Simulation summary

Q: What does transition-state theory on PBEsol give for a single Ta adatom on Ti(0001) under 3% of biaxial tension (remark: not checked against measurements; functionals disagree on its spin; the prefactor is assumed, and may be tenfold off)?
A: The k_hop per path along the easiest direction (T = 25 °C) is 2.5e+11 s⁻¹.